Computed values

| Formula | Symmetry | System | Functional | Remark | Result |
|---|---|---|---|---|---|
| the gas-phase reaction SnH3(SH) → SnH2 + H2S | - | - | PBE0-D3(BJ) | not checked against measurements | HTS − H_reactants at 298 K, single step 171.6 kJ mol⁻¹; entropy of activation at 298 K and 1 bar (one step) 3 J/(mol K) |
| Si(001)–SiO2 interface model 2 | - | O atom (bonded to 2 Si at 1.64 Å with an angle of 158°; 3.9 Å from the defect's centre; 2.5 Å into the amorphous SiO2 from the interface) at a regular Si-Si bond with added H and OH (charge 0; 0.6 Å into the Si from the interface) in a stack | HSE06 ΔSCF | atoms' shifts narrowly missed their lab check; one small model of the interface | change in the same atom's O 1s binding energy on introducing the defect 0.30 eV |
| pristine (010) facet of Pnma NiSi (smallest lattice constant b) | - | surface Ni atom (bonded to 5 Si, and to Al of the adsorbate; 0.1 Å below the adsorbate-free surface's top heavy atom) beside intact adsorbed AlMe2Cl, 0.89 nm⁻² coverage | PBEsol ΔSCF on r2SCAN+rVV10 geometries | its lab check passed, but had no case like this; the thin slab distorts; the surface is metastable, as it has a lower form; its calibration, in a metal, may not carry over; at best metastable, as a reacted form is lower | Ni 2p3/2 core-level binding energy relative to EF (calibrated against one experimental peak) 853.32 eV |
| dissociation of adsorbed H2 into 2 H adatoms on Rh(111) at an acetylacetonate coverage of 1.3 nm⁻² | - | 1.57 nm² cell, acac: acetylacetonate | r2SCAN+rVV10//rev-vdW-DF2 | the same calculation in rev-vdW-DF2 missed its lab check on clean surfaces' barriers; it may split as it lands; the slab's lower magnetic state isn't used | forward activation barrier from the adsorbed reactant 0.01 eV |
| clean TiN(100) surface | - | MoOCl4 adsorbed on a full inhibitor layer of bis(dimethylamino)dimethylsilane (bound by SiMe2(NMe2)2 → SiC4H12N* + C2H6N*; 1.1 per nm²), 1.78 nm² supercell | transition-state theory on optB88-vdW//r2SCAN+rVV10 | not checked against measurements; with estimated vibrations | Arrhenius activation energy of molecular desorption at 400 °C 4.92 eV; log10 of the rate coefficient for molecular desorption in s⁻¹ at 250 °C -28.5; log10 of the rate coefficient for molecular desorption in s⁻¹ at 400 °C -17.9; log10 of the rate coefficient for molecular desorption in s⁻¹ at 550 °C -11.2 |
| t-tellurium | - | B on a lattice site, each chemical potential set to the energy per atom of the pure element | rev-vdW-DF2 with HSE06 band edges | an unsure finite-size correction; not checked against measurements | formation energy with the Fermi level at midgap 2.46 eV; stable charge state q at midgap EF -1 e |
| α-cristobalite SiO2(101) with 4.9 Q3 silanols (single Si-OH) per nm² | - | reaction O-Si(nPr)Cl2* + H2O → O-SiCl2(OH)* + C3H8 (co-reactant's ligand exchange; following O-H* + Si(nPr)Cl3 → O-Si(nPr)Cl2* + HCl; the grafted Si is bonded to one O of the surface), 1.63 nm² surface cell | RPBE//r2SCAN+rVV10 | not checked against measurements | pre-reaction adsorption energy, negative when bound -0.44 eV; overall reaction energy, from separated reactants to separated products -1.26 eV; reaction energy ΔE, separated reactants → separated products, at the most favorable site found -1.38 eV; product-complex energy relative to the separated reactants (products adsorbed, not yet desorbed) -1.11 eV; product desorption energy -0.15 eV |
| perovskite phase of CaZrO3 | - | (001)-oriented film under -3% biaxial strain, space group P21/m | r2SCAN+rVV10 | not checked against measurements | effective coordination number (ECoN) of Zr 5.9; maximum zirconium offset with respect to its site in the ideal structure 0.00 angstrom; maximum oxygen offset with respect to its site in the ideal structure 0.70 angstrom |
| Hf0.5Zr0.5O2 (Pca2₁) | - | (001) film, +1% biaxial strain, one Hf16Zr16O64 SQS | DFT-LDA | not checked against measurements | a-axis lattice parameter 5.250 angstrom; b-axis lattice parameter 5.047 angstrom; c-axis lattice constant 4.980 angstrom |
| intermetallic Ta3Be2 | P4/mbm, No. 127 | - | r2SCAN + Boltzmann transport | this method missed its lab check; the phonons aren't converged; the mean free path is too short for Boltzmann transport to be reliable | phonon-limited electrical resistivity along a at 673 K 89.2 micro-ohm cm; c-axis phonon-limited resistivity at 673 K 49.9 micro-ohm cm; directionally averaged electron-phonon resistivity at 673 K 70.6 micro-ohm cm |
| 3C-SiC | F-43m | interstitial F, charge -1, no free-carrier scattering, 1e20 defects/cm³ | HSE06 (partly with r2SCAN force constants) + T-matrix and Boltzmann transport | the same calculation in r2SCAN missed its lab check on dopants that give free carriers; the defect's scattering is probably a little low; may not be converged in the phonon mesh | lattice thermal conductivity reduction at 300 K 39 %; increase in thermal resistivity at 300 K 1.2 m K/kW |
| splitting of adsorbed SiH3N(C(CH3)(NCH3))(CH3) into surface-bound SiH3 and N,N'-dimethylacetamidinate fragments on the (111) face of copper | - | Me-amd: N,N'-dimethylacetamidinate | harmonic transition-state theory on r2SCAN+rVV10//rev-vdW-DF2 | the same calculation in rev-vdW-DF2 missed its lab check on barriers; it probably has a faster way to split | log10(kf/s⁻¹) at 200 °C 8.0; log10(kf/s⁻¹) at 300 °C 8.8; log10(kf/s⁻¹) at 400 °C 9.4; log10 of the site-normalized backward rate constant in s⁻¹ at unit coverages, 300 °C 6.0; log₁₀ of the surface reaction probability per collision from the gas phase at 300 °C 0.0 |